When amorphous Ge28Te72 is calculated with r2SCAN with HSE06's shift (remark: a learned potential made the glass), the refractive index at 1550 nm is 4.668.

We ran r2SCAN with HSE06's shift on glassy Ge0.2Sb0.5S0.3 (remark: a learned potential made the glass) and found that its refractive index at 1550 nm is 4.634.

When glassy As16Ge32Se52 is calculated with r2SCAN with HSE06's shift (remark: a learned potential made the glass), the refractive index at 1550 nm is 2.974.

We ran r2SCAN with HSE06's shift on amorphous As10Se90 (remark: a learned potential made the glass) and found that its refractive index at 1550 nm is 2.677.